Task: estimate the evGW+BSE result for LiYI4 (P2/m).
Answer: ground-state direct-exciton binding energy 0.761 eV and index of refraction at 589 nm (excitons included) 2.004